Calculated properties

| crystal | space group | theory | result |
|---|---|---|---|
| CrFe14Ga | Cmmm, no. 65 | r2SCAN meta-GGA | on-site magnetic moment m_Cr -2.70 Bohr magnetons; on-site magnetic moment m_Ga -0.08 Bohr magnetons |
| TlBe2NpCl8 | R-3, no. 148 | r2SCAN+rVV10 | on-site magnetic moment m_Np 3.70 Bohr magnetons |
| TaWO6 | Fm-3m, no. 225 | r2SCAN meta-GGA | on-site magnetic moment m_Ta -0.03 Bohr magnetons; on-site magnetic moment m_W -0.05 Bohr magnetons; on-site magnetic moment m_O 0.18 Bohr magnetons |
| Mo2OCl8 | C2/m, no. 12 | r2SCAN+U+rVV10 | on-site magnetic moment m_Mo 0.60 Bohr magnetons; on-site magnetic moment m_O -0.25 Bohr magnetons |